Simulation summary

| Formula | Space group | Case | Method | Remark | Result |
|---|---|---|---|---|---|
| Co native oxide surface model: wurtzite CoO(0001), 5.7 OH/nm², all bridging | - | reaction HfCl4 → HfCl3* + Cl* at a full inhibitor layer of acetic acid (bound by AcOH + OH* → C2H3O2* + H2O; 5.7 per nm²), less one molecule per cell,, 1.40 nm² cell, gas at 10 Pa | transition-state theory on HSE06-D3(BJ)//r²SCAN+rVV10 | not checked against measurements; from a constrained structure, not a true saddle; other bonds change too; the product can fall back, so it assumes a further step that takes 1 s; with estimated vibrations | common logarithm of the net per-site reaction rate in s⁻¹ at 150 °C, competition from other reactions ignored -2.5; common logarithm of the net per-site reaction rate in s⁻¹ at 250 °C, competition from other reactions ignored -1.8; common logarithm of the net per-site reaction rate in s⁻¹ at 350 °C, competition from other reactions ignored -1.3 |
| cristobalite-like GeSe₂ | No. 122 | zinc-for-germanium substitution, in the growth that favours it most, with chemical potentials relative to the elements of -1.66 eV for Zn and -0.9 eV for Ge | r²SCAN+rVV10 with HSE06 band edges | not checked against measurements | formation energy (charge 0, Fermi level at VBM) 1.54 eV; formation energy (charge -2, Fermi level at VBM) 3.46 eV; defect formation energy at mid-gap 1.08 eV |